Formula, Symmetry, Method, Result
Co2O3, "Pbca, No. 61", r2SCAN+U, elastic constant (C11) 507 GPa; elastic constant (C12) 200 GPa; elastic constant (C13) 141 GPa; elastic constant (C22) 514 GPa; elastic constant (C23) 125 GPa; elastic constant (C33) 554 GPa
Mg2IrZn3, "R-3m, No. 166", DFT (r2SCAN), elastic constant (C11) 181 GPa; elastic constant (C12) 67.1 GPa; elastic constant (C13) 67.7 GPa; elastic constant (C33) 255 GPa; elastic constant (C44) 71.5 GPa; elastic constant (C14) 14.2 GPa